Calculated properties

When Cs2KYCl6 in Fm-3m is calculated with PBE, the magnetic moment is 0.00 μB/atom. We ran r2SCAN+rVV10 on rubidium rhenium bromide (Rb₂ReBr₆) in P3̄m1, trigonal and found that its density is 4.91 g/cm³, its energy above competing phases is 36 meV/atom and its cohesive energy is 3.25 eV/atom. We ran r2SCAN+rVV10 on ScTiCl6 in P-1 (no spin) and found that its density is 2.52 g/cm³ and its cohesive energy is 4.28 eV/atom. When Li₉Pd₂O₄F₅ in Immm, orthorhombic is calculated with r2SCAN+rVV10, the volume is 9.1 Å³/atom. We ran HSE06 on lithium cobalt hydride (Li₂CoH₇) in Imm2, orthorhombic and found that its calculated band gap is 4.10 eV. When barium strontium zirconium oxide (BaSrZr₂O₆) in Cmmm, orthorhombic is calculated with r2SCAN, the formation energy is -3.57 eV/atom. We ran r2SCAN on HfTa4C5 in R-3m and found that its density is 14.08 g/cm³, its energy above competing phases is 22 meV/atom, its cohesive energy is 8.39 eV/atom and its states at Fermi level is 0.13 per eV per atom. We ran PBE on sodium superoxide in P2₁/c, monoclinic and found that its magnetic moment is 0.33 μB/atom. We ran r2SCAN+U on manganese iron titanium oxide (Mn₂Fe₃Ti₃O₁₂) in P1, triclinic and found that its lead of parallel spins over the best other order is -82 meV per magnetic atom. We ran a learned potential, on a structure that the potential relaxed and DFT didn't on CaSiB₂O₆ in P1, triclinic and found that its volume by a learned potential, on a structure that it relaxed and DFT didn't is 9.74 Å³ per atom, its formation energy by a learned potential, on a structure that it relaxed and DFT didn't is -3.028 eV per atom and its energy above rivals by a learned potential, on a structure that it relaxed and DFT didn't is 88 meV per atom. When Sr₂VSb₃O₁₂ in P2, monoclinic (no spin) is calculated with r2SCAN+U, the formation energy is -2.27 eV/atom. We ran r2SCAN+rVV10 on Cs₂PdI₄Br₂ in I4/mmm, tetragonal and found that its magnetic moment is 0.00 μB/atom. We ran r2SCAN+rVV10 on K₂NaSe₂Br in P6₃/mmc, hexagonal and found that its formation energy is -1.34 eV/atom. When intermetallic Eu₂IrCu₃ in R3̄m, rhombohedral is calculated with r2SCAN, the magnetic moment is 2.36 μB/atom. When rhodium titanium telluride (RhTi₂Te₄) in P3̄m1, trigonal is calculated with r2SCAN+D4, the volume is 23.9 Å³/atom. We ran r2SCAN on lithium tungsten oxide (LiWO₃) in R3c, rhombohedral and found that its volume is 10.4 Å³/atom.